Computed values

PdCs2Br6 (space group Fm-3m, #225), fixed Cs2PdI6 cell by GGA-PBEsol -> calculated minimum direct band gap 0.952 eV